{"compound": "Q³ α-cristobalite SiO2(101) surface (4.9 SiOH nm⁻²)", "system": "band of the C-C stretch of CH3 bonded to C (the lower in wavenumber of 2 such; one mode per cell) at the reacting site after the step O-HfCl3* + iPrOH → O-HfCl2(OiPr)* + HCl (earlier: HfCl4 binds at O-H and loses Cl as HCl), cell covering 1.6 square nanometres", "method": "PBEsol", "remark": "another conformer than in r2SCAN+rVV10; the product may have lower forms", "average bond length for the stretching mode [Å]": 1.517}